Simulation summary

| Formula | Symmetry | Functional | Result |
|---|---|---|---|
| Ag2Hg2InV3O12 | Cc | DFT (r2SCAN) | crystallographic density Dx 6.43 g/cm3; energy relative to competing phases 10 meV per atom; cohesive energy per atom 4.54 eV atom⁻¹ |
| Sc2ZrC2Bi2 | R-3m | r2SCAN+D4 | crystallographic density Dx 7.43 g/cm3; energy relative to competing phases 123 meV per atom; density of states at the Fermi energy 0.51 per eV per atom |